We ran MACE-MPA-0 (machine-learned potential) on tetragonal TaFe2Ni2Zn (P-4m2, tetragonal) (superlattice period 2 + 2) and found that its volume per atom is 13 Å³ per atom.

We ran PET-OMAD-S (machine-learned potential) on AgIn3As2Se2 (P-4m2) and found that its volume per atom is 28 Å³ per atom.

When orthorhombic LuScMn2Ru2Si4 (C222, orthorhombic) is calculated with MACE-MPA-0 (machine-learned potential), the volume per atom is 16 Å³ per atom.

When Ge2InGaBi2Se2 (P3m1) (1 + 1 superlattice) is calculated with r²SCAN+D3(BJ), the volume per atom is 29 Å³ per atom.